Calculated properties

formula; space group; functional; formation energy [eV per atom]
tetragonal Y5MgGa4; P4/mmm, no. 123; DFT (r2SCAN); -0.55
Ag4Mn3Te8; R-3m; r2SCAN+rVV10; -0.23
monoclinic C4H4Br2CuN8O6; P2_1/c, no. 14; r2SCAN+rVV10; 0.16
ScCoZn; Pnma; DFT (r2SCAN); -0.22
HfTi5Fe6; Cmmm; DFT (r2SCAN); -0.19
monoclinic Cs2ThI4Br2; C2/m, no. 12; r2SCAN+rVV10; -1.78
tetragonal SrZn2Ge2; I4/mmm, no. 139; DFT (r2SCAN); -0.42
orthorhombic Ba2Ga; Pnma, no. 62; DFT (r2SCAN); -0.31
rhombohedral La12Co7Al; R-3, no. 148; DFT (r2SCAN); -0.01
monoclinic Ba3Cu4Zn2; C2/m, no. 12; DFT (r2SCAN); -0.08
hexagonal Ti5Pt3; P6_3/mcm, no. 193; DFT (r2SCAN); -0.85
hexagonal Mn6GaGe; P-6m2, no. 187; DFT (r2SCAN); -0.13